Simulation summary

At the DD-r2SCANH with spin-orbit coupling level, Ra3Lu4O9 [R-3] shows an excess of the least direct gap over the band gap by DD-r2SCANH of 0.00 eV.
At the r2SCAN level, Sr₂₄SnNb₁₅O₆₄ [R3m, #160] (remark: the magnetic order is undecided) shows a largest atomic moment of 0.27 μB, a magnetisation of 0.01 T and a size of the spin polarisation at Fermi level of 89 %.
At the r2SCAN+rVV10 level, the (10-10) facet of TiP (titanium monophosphide) [P6₃/mmc, #194] shows a work function of 4.47 eV.
At the HSE06 level, NbV₃O₈ [Cmmm, #65] shows a theoretical least direct gap of 1.59 eV, a density of 5.02 g/cm³ and an energy above competing phases of 36 meV/atom.
At the r2SCAN level, Pr₃PdPt₈ [R3m, #160] shows a density of 15.24 g/cm³, an energy above competing phases of -1 meV/atom and a states at Fermi level of 0.71 per eV per atom.
At the r2SCAN level, Ho₂Nb₃Si₄ [P2₁/c, #14] shows a shear modulus of 103 GPa and a Young's modulus of 251 GPa.
At the r2SCAN level, Sc₄Zr₃O₁₂ (scandium zirconate) [R-3, #148] shows a shear modulus of 96 GPa and a Young's modulus of 248 GPa.
At the PBEsol level, MgAuZn2 [I4/mmm] shows a density of 9.45 g/cm³, an energy above competing phases of 41 meV/atom and a states at Fermi level of 0.20 per eV per atom.